DFT results

Calculations on the reactant complex (RC) of the oxidative addition RhCl3(g) + NH3(g) → RhH(NH2)Cl3(g) (calculated as a singlet) with PW6B95-D3(BJ)//ωB97X-D3(BJ) (remark: not checked against measurements; a ground state's spin is unsure) yield a relative enthalpy ΔH at 298 K (isolated reactants taken as zero) of -137.2 kJ/mol.
Calculations on the product complex of the gas-phase ligand exchange Cu(dmap)2 + Si2H6 → CuH(dmap) + CH3N(CH3)CH2CH(CH3)OSiH2SiH3 (doublet; dmap: 1-dimethylamino-2-propoxide) with PW6B95-D3(BJ)//ωB97X-D3(BJ) (remark: not checked against measurements) yield a relative enthalpy ΔH at 298 K (isolated reactants taken as zero) of -38.3 kJ/mol.
Calculations on the reactant complex of the gas-phase ligand exchange GaF3 + AlH(CH3)2 → GaHF2 + Al(CH3)2F (singlet) with PW6B95-D3(BJ)//ωB97X-D3(BJ) (remark: not checked against measurements) yield a relative enthalpy ΔH at 298 K (isolated reactants taken as zero) of -191.6 kJ/mol.
With PW6B95-D3(BJ)//ωB97X-D3(BJ), we obtain for the reactant complex of the gas-phase oxidative addition Ir(acac) + HI → IrH(acac)I (singlet; acac: acetylacetonate) (remark: not checked against measurements) a relative enthalpy ΔH at 298 K (isolated reactants taken as zero) of -118.7 kJ/mol.
Calculations on the product complex of the gas-phase abstraction SiH3N(CH3)2 + O → SiH2N(CH3)2 + OH (triplet) with PBE0-D3(BJ)//ωB97X-D3(BJ) (remark: not checked against measurements) yield a relative enthalpy ΔH at 298 K (isolated reactants taken as zero) of -88.5 kJ/mol.
Calculations on the reactant complex of the gas-phase ligand exchange MoH2Cp2 + Al(C2H5)3 → MoH(C2H5)Cp2 + AlH(C2H5)2 (singlet) with r2SCAN-D4//ωB97X-D3(BJ) (remark: not checked against measurements) yield a relative enthalpy ΔH at 298 K (isolated reactants taken as zero) of -75.6 kJ/mol.
Calculations on the reactant complex of the gas-phase oxidative addition NbCp(CO)3 + NH3 → NbH(NH2)Cp(CO)3 (singlet) with PBE0-D3(BJ)//ωB97X-D3(BJ) (remark: not checked against measurements) yield a relative enthalpy ΔH at 298 K (isolated reactants taken as zero) of -119.8 kJ/mol.
With ωB97M-V//ωB97X-D3(BJ), we obtain for the reactant complex of the gas-phase oxidative addition CoCl2 + NH3 → CoH(NH2)Cl2 (quartet) (remark: not checked against measurements) a relative enthalpy ΔH at 298 K (isolated reactants taken as zero) of -112.8 kJ/mol.
With PW6B95-D3(BJ)//ωB97X-D3(BJ), we obtain for the product complex of the gas-phase ligand exchange ZrF4 + Al(CH3)3 → Zr(CH3)F3 + Al(CH3)2F (singlet) (remark: not checked against measurements) a relative enthalpy ΔH at 298 K (isolated reactants taken as zero) of -129.6 kJ/mol.
With ωB97M-V//ωB97X-D3(BJ), we obtain for the reactant complex of the gas-phase reaction HfCpCl3 + cyclo[NHSiH2NHSiH2] → Hf(cyclo[NSiH2NHSiH2])CpCl2 + HCl (singlet; second reactant: a molecular model of a silazane ring of two Si; surface modeled: silicon nitride) (remark: not checked against measurements; a structure keeps a stray imaginary mode) a relative enthalpy ΔH at 298 K (isolated reactants taken as zero) of -64.3 kJ/mol.
With r2SCAN-D4//ωB97X-D3(BJ), we obtain for the reactant-side complex on the gas-phase pathway from MoO2Br2 + cyclo[OSiH2OSiH2] to MoO2(OSiH2OSiH2Br)Br (singlet; second reactant: a molecular model of a siloxane ring of two Si; surface modeled: silica) (remark: not checked against measurements) a relative enthalpy ΔH at 298 K (isolated reactants taken as zero) of -42.7 kJ/mol.
With ωB97M-V//ωB97X-D3(BJ), we obtain for the reactant complex of the gas-phase protolysis Cu(acac)2 + HCl → Cu(acac)Cl + Hacac (doublet; Hacac: acetylacetone (enol), acac: acetylacetonate) (remark: not checked against measurements) a relative enthalpy ΔH at 298 K (isolated reactants taken as zero) of -32.4 kJ/mol.
Calculations on the complex of WO(C2H5)Cl3 with Zn(C2H5)Cl formed when WOCl4 and Zn(C2H5)2 exchange ligands in the gas phase (calculated as a singlet) with ωB97M-V//ωB97X-D3(BJ) (remark: not checked against measurements) yield a relative enthalpy ΔH at 298 K (isolated reactants taken as zero) of -136.9 kJ/mol.
Calculations on the product complex of the gas-phase ligand exchange Pt(CH3)3Cp + AlH3 → PtH(CH3)3 + AlH2Cp (calculated as a singlet) with PBE0-D3(BJ)//ωB97X-D3(BJ) (remark: not checked against measurements) yield a relative enthalpy ΔH at 298 K (isolated reactants taken as zero) of -150.2 kJ/mol.
With PBE0-D3(BJ)//ωB97X-D3(BJ), we obtain for the initial complex of WOCl4 with AlH(CH3)2 on the gas-phase ligand-exchange pathway to WH(O)Cl3 + Al(CH3)2Cl (calculated as a singlet) (remark: not checked against measurements) a relative enthalpy ΔH at 298 K (isolated reactants taken as zero) of -105.6 kJ/mol.
Calculations on a ligand-transfer intermediate in the gas-phase reaction WOF4 + AlCl3 → WOClF3 + AlCl2F (singlet, with both the reactant and the product bonds) with r2SCAN-D4//ωB97X-D3(BJ) (remark: not checked against measurements) yield a relative enthalpy ΔH at 298 K (isolated reactants taken as zero) of -104.7 kJ/mol.
Calculations on the product complex of the gas-phase reaction Si(CH3)3(NHSi(CH3)3) + Si(NH2)(OSiH3)3 → Si(CH3)3(NHSi(OSiH3)3) + Si(CH3)3(NH2) (singlet; second reactant: a molecular model of an amino group on oxide; surface modeled: silicon oxynitride) with PBE0-D3(BJ)//ωB97X-D3(BJ) (remark: not checked against measurements) yield a relative enthalpy ΔH at 298 K (isolated reactants taken as zero) of -44.8 kJ/mol.
Calculations on the reactant complex of the gas-phase abstraction MoO2(acac)2 + H → MoO2(CH3C(O)CHC(CH2)O)(acac) + H2 (doublet; acac: acetylacetonate) with PBE0-D3(BJ)//ωB97X-D3(BJ) (remark: not checked against measurements) yield a relative enthalpy ΔH at 298 K (isolated reactants taken as zero) of -2.0 kJ/mol.
Calculations on the reactant complex of the gas-phase ligand exchange Ti(N(CH3)2)4 + AlCl3 → Ti(N(CH3)2)3Cl + Al(N(CH3)2)Cl2 (singlet) with r2SCAN-D4//ωB97X-D3(BJ) (remark: not checked against measurements) yield a relative enthalpy ΔH at 298 K (isolated reactants taken as zero) of -181.5 kJ/mol.
With PW6B95-D3(BJ)//ωB97X-D3(BJ), we obtain for the complex formed between HfI4 and SiH(OSiH3)3 in the gas phase before they react to yield HfHI3 and SiI(OSiH3)3 (singlet; second reactant: a molecular model of a hydride; surface modeled: silica) (remark: not checked against measurements) a relative enthalpy ΔH at 298 K (isolated reactants taken as zero) of -49.6 kJ/mol.
With PBE0-D3(BJ)//ωB97X-D3(BJ), we obtain for the initial complex of MoO2Br2 with AlI3 on the gas-phase ligand-exchange pathway to MoO2BrI + AlBrI2 (calculated as a singlet) (remark: not checked against measurements) a relative enthalpy ΔH at 298 K (isolated reactants taken as zero) of -81.4 kJ/mol.
Calculations on the reactant complex of the gas-phase ligand exchange Si(CH3)3(N(CH3)2) + AlH3 → SiH(CH3)3 + AlH2(N(CH3)2) (singlet) with r2SCAN-D4//ωB97X-D3(BJ) (remark: not checked against measurements) yield a relative enthalpy ΔH at 298 K (isolated reactants taken as zero) of -128.0 kJ/mol.
With r2SCAN-D4//ωB97X-D3(BJ), we obtain for the encounter complex of Si(OCH3)3(CH2CH2CH3) and Si(OH)(CH3)(OSiH3)2 on the gas-phase pathway to Si(CH3)(OSiH3)2(OSi(OCH3)2(CH2CH2CH3)) and CH3OH (singlet; second reactant: a molecular model of a silanol beside a methyl; surface modeled: a low-k organosilicate) (remark: not checked against measurements) a relative enthalpy ΔH at 298 K (isolated reactants taken as zero) of -48.0 kJ/mol.
With ωB97M-V//ωB97X-D3(BJ), we obtain for the reactant complex of the gas-phase reaction HfCp2Cl2 + C6H5OH → Hf(OC6H5)Cp2Cl + HCl (singlet; second reactant: a molecular model of a phenolic hydroxyl; surface modeled: an oxidised carbon mask, or a resist) (remark: not checked against measurements) a relative enthalpy ΔH at 298 K (isolated reactants taken as zero) of -37.4 kJ/mol.